DFT results

Crystal, Space group, Functional, Remark, Result
intermetallic Zr3Pt2AuAl3, P-62m, PET-MAD-S 1.6 (machine-learned potential), doubtful: it relaxed to a cell whose proportions differ from the given one's by over 8%, Hill shear modulus 51.74 GPa; E_VRH 139.1 GPa; elastic stiffness constant C11 237.4 GPa; elastic stiffness constant C12 85.48 GPa; elastic stiffness constant C13 139.8 GPa; elastic stiffness constant C33 150.4 GPa
intermetallic CuAl4, R-3m, PET-OMAD-S (machine-learned potential), -, Hill shear modulus 29.61 GPa; E_VRH 79.09 GPa; elastic stiffness constant C11 122.0 GPa; elastic stiffness constant C12 51.60 GPa; elastic stiffness constant C13 61.66 GPa; elastic stiffness constant C33 129.4 GPa
Mg2SbAsSe6, R3, PET-OMAD-S+D3(BJ) (machine-learned potential), -, Hill shear modulus 22.17 GPa; E_VRH 54.82 GPa; highest Γ-point phonon frequency of the simulation cell 299.0 cm-1; mixing enthalpy with respect to R-3 MgSbSe3 and R-3 MgAsSe3 0.828 meV per atom; Voigt-Reuss-Hill Poisson ratio ν_VRH 0.237
intermetallic Ca3ZnAl3Sn2, P-62m, PET-OMat-S (machine-learned potential), -, Hill shear modulus 29.69 GPa; E_VRH 73.60 GPa; elastic stiffness constant C11 79.54 GPa; elastic stiffness constant C12 28.88 GPa; elastic stiffness constant C13 32.43 GPa; elastic stiffness constant C33 77.27 GPa